First-principles data

formula	symmetry	system	functional	V/N [Å³/atom]
PdNi	No. 166	uniaxially strained by -1.5% along [112̄0]	MEAM (force field)	13.1
CoNiSi₂	No. 31	-1% (100) biaxial strain	PET-OMat-S (machine-learned potential)	11.9
ordered Cd₀.₇₅Hg₀.₂₅Te	No. 8	-1% (100) biaxial strain	DFT-PBEsol	33.9
ordered Ge₀.₅Si₂Sn₀.₅C₂	No. 156	+1.6% (112̄0) biaxial strain	GFN1-xTB (tight binding)	13.7